{"formula": "HgNiPtO4 (mercury nickel platinum oxide)", "sg": "P4122", "case": "temperature: 300, grain: 50", "xc": "r²SCAN+U", "relative weight of four-phonon processes in the scattering of heat-conducting phonons at 300 K (r2SCAN+U Boltzmann transport) [%]": 7.9, "mean free path at which the normalized cumulative κph reaches 0.5 at 300 K in r²SCAN+U BTE calculations [nm]": 25.9, "normalised phonon thermal conductivity κph/κph,bulk at grain size d = 50 nm and T = 300 K (r2SCAN+U) [%]": 62}